First-principles data

We ran MACE-MPA-0 (machine-learned potential) on Pb5SSe2Te2 in R-3m, #166 (ordered R-3m structure with 14% unlike-atom pairs) and found that its relative energy taking the R-3m atomic ordering with 29% unlike-species pairs as zero is -0.115 meV per atom.